We ran GLLB-SC on monoclinic MgZn2Te3 (space group Cc) and found that its theoretical difference between the direct and fundamental band gaps (GLLB-SC) is 0.00 eV.
When ternary skutterudite Ge3Ir2S3 is calculated with GLLB-SC, the theoretical difference between the direct and fundamental band gaps (GLLB-SC) is 0.04 eV.
When orthorhombic AgMgGaSe3 (space group C222_1) is calculated with GLLB-SC, the theoretical difference between the direct and fundamental band gaps (GLLB-SC) is 0.00 eV.